First-principles data

Crystal	Space group	Case	Theory	Remark	Result
TiAg2Al5	Pmma	(0 0 1) surface	RPBE	on (001), next to Ag	DFT-RPBE H2O dissociation barrier starting from the gas-phase molecule 1.68 eV; E_TS for H2O dissociation in RPBE 1.68 eV; RPBE energy of H2O fragments coadsorbed on neighboring sites 1.35 eV
cubic tantalum carbide	-	(1 0 0) surface	RPBE	on (100), O next to Ta, H to C and Ta	DFT-RPBE H2O dissociation barrier starting from the gas-phase molecule 0.36 eV; activation barrier E_a for H2O(ads) dissociation calculated with the RPBE functional 0.63 eV; E_TS for H2O dissociation in RPBE 0.36 eV
Sc2NiAs	Pmmn	(0 0 1) surface	RPBE	on the first side of (001), O next to Sc, H to As and Sc	DFT-RPBE H2O dissociation barrier starting from the gas-phase molecule 0.47 eV; activation barrier E_a for H2O(ads) dissociation calculated with the RPBE functional 0.86 eV; E_TS for H2O dissociation in RPBE 0.47 eV; RPBE energy of H2O fragments coadsorbed on neighboring sites 0.24 eV
Sc3ZrP4	Cmmm	(0 1 0) surface	RPBE	on the ScP side of (010), O next to Sc, H to P and Sc	DFT-RPBE H2O dissociation barrier starting from the gas-phase molecule 0.36 eV; activation barrier E_a for H2O(ads) dissociation calculated with the RPBE functional 0.80 eV; E_TS for H2O dissociation in RPBE 0.36 eV
Rh2Ir2Si3As	P21/c	(1 0 0) surface	RPBE	on (100), O next to As, H to Rh	DFT-RPBE H2O dissociation barrier starting from the gas-phase molecule 1.44 eV; E_TS for H2O dissociation in RPBE 1.44 eV; RPBE energy of H2O fragments coadsorbed on neighboring sites 0.46 eV